Task: estimate the DFT-PBEsol result for Sr₂TiRuO₆ (space group P4/mmm) ((001) in-plane biaxial strain of -1.5%).
Answer: calculated band gap 0.00 eV

Q: What does vdW-DF give for MoHg₆ (space group Fm3̄m)?
A: The calculated band gap is 0.00 eV.

Q: What does WC give for PtPdNi₂Ge₄ (space group Pm) ((001) in-plane biaxial strain of +1%)?
A: The calculated band gap is 0.00 eV.

Q: What does SCAN give for anatase TiO2 (space group I41/amd) (at 10 GPa)?
A: The calculated band gap is 2.40 eV.
In experiments on TiO2 (anatase, I41/amd) at ambient pressure, the band gap is 3.2 eV (bulk).

Q: What does PBE+D3(BJ) give for ordered Mo₀.₂₅W₀.₇₅Te₂ (space group Pm) (uniaxial [100] strain of -3.6%, laterally clamped)?
A: The calculated band gap is 0.00 eV.

Task: estimate the HSE06@PBE result for InGaAlN₃ (space group Cm).
Answer: calculated band gap 2.35 eV

Q: What does DFT-r2SCAN give for SnGe₃Si₂N₈ (space group Pm)?
A: The calculated band gap is 2.69 eV.

Task: estimate the DFT (LDA) result for AsAlNSb (space group P3m1).
Answer: calculated band gap 0.00 eV